{"compound": "SrZn5", "space_group": "#216", "method": "GGA-PBEsol", "unscreened plasma energy averaged over polarisation directions [eV]": 6.697, "⟨ρλ⟩ (orientational average) [10⁻¹⁶ Ω m²]": 10.64}